We ran r2SCAN on MoWTa [Amm2, No. 38] and found that its lattice constant a is 3.204 Å, its lattice constant b is 4.530 Å, its lattice constant c is 13.60 Å, its density is 15.50 g/cm³, its mean distance to the nearest neighbour is 2.758 Å and its shortest distance between two atoms is 2.742 Å. We ran LDA on a 2D sheet of VZr2HfSe8 [C2/m, No. 12] (2L) and found that its work function is 5.69 eV. When Ge2BiSbTe4Se [Cm, No. 8] is calculated with PBE+rVV10L (remark: doubtful: it includes the strain energy of another functional's geometry), the energy of mixing from Ge2BiSbTe5 and Ge2BiSbSe5 in the Cm structure is 0.781 meV/atom. We ran r2SCAN+D3(BJ)-ATM on Ga2InAs3 (100) [Imm2, No. 44] (slab thickness = 4.1 Å) and found that its electron affinity is 3.51 eV. When the (11-20) surface of GaInO3 [R3c] (10.5 Å film) is calculated with WC, the calculated smallest direct gap is 1.365 eV. Experiment gives bulk GaInO3 (β-Ga2O3 type, C2/m) a band gap of 3.3 eV (approximate). We ran PBEsol on Na2CdCl4 [Pbam] and found that its volume is 23.1 Å³/atom. We ran PBEsol on the (11-20) surface of NiTeSe [P3m1] (3.7 Å film) and found that its work function is 4.41 eV. When SnZn2GeO6 [C2/m, No. 12] is calculated with rigid-ion Morse (force field), the shear modulus (Hill average) is 79.03 GPa, the Young's modulus (Hill average) is 202.7 GPa, the highest zone-centre vibration of the computed cell is 867.1 cm⁻¹, the energy of mixing from ZnSnO3 and ZnGeO3 in the C2/m structure is 8.289 meV/atom, the Poisson's ratio (Hill average) is 0.283 and the longitudinal speed of sound in a polycrystal is 6.571 km/s. When a sheet of PbSnBr4 [C2/m] (1 layer) is calculated with rev-vdW-DF2, the calculated band gap is 2.27 eV. When SnHfS4 [Imma, No. 74] is calculated with r2SCAN, the hole mass (harmonic mean over directions) is 0.741 m_e. We ran BLYP on NaLiCl2 [P4/mmm] and found that its calculated band gap is 5.74 eV. We ran PBE on the (111) surface of L12 Pd3Au [Pm-3m] (9.1 Å film) and found that its work function is 5.33 eV.